First-principles data

DFT (PBEsol) run on BaCaCu2Se4 in P4/mmm finished: DOS within ~0.2 eV of E_F = 0.311 states/eV per atom
PET-OMat-S (machine-learned potential) run on C4Ge4Si7Sn in P3m1, +1.6% biaxial strain in the (0001) plane finished: atomic volume = 16.8 Å^3/atom
PBE+D3(BJ) run on Li in P63/mmc finished: ρ = 0.629 g cm⁻³, a-axis lattice constant = 2.960 angstrom, unit-cell edge length c = 4.827 angstrom, mean bond length between the Li site and its 12 nearest neighbours = 2.959 angstrom; vs lab value: density 0.544 g/cm³ (hcp, 78 K, X-ray diffraction), a = 3.111 Å (alpha, hcp (Mg type), below 72 K)
rev-vdW-DF2 run on W2MoReSe8 in Pmm2 finished: calculated band gap = 0.00 eV